Computed values

| crystal | symmetry | system | theory | result |
|---|---|---|---|---|
| Pb4SSe3 | No. 12 | - | GFN1-xTB (tight binding) | volume 25.2 Å³/atom |
| Pt2S3Se | - | V substituting for Pt (site 3 of 3) in a sheet, 1 in 12 | DFT-PBEsol | net spin moment of the cell 1 μB; largest spin moment on one atom 1.002 μB |